Computed values

| Crystal | Space group | Method | Direction-averaged plasma frequency [eV] |
|---|---|---|---|
| TiTaSe4 | P2/m | r2SCAN+D4, from the Fermi surface | 3.42 |